{"formula": "ordered Nb4CuAl0.5In0.5", "sg": "P422", "xc": "SCAN", "remark": "doubtful: it includes the strain energy of another functional's geometry", "excess enthalpy over a mechanical mixture of I422 Nb4CuIn and I422 Nb4CuAl [meV atom⁻¹]": -10.02}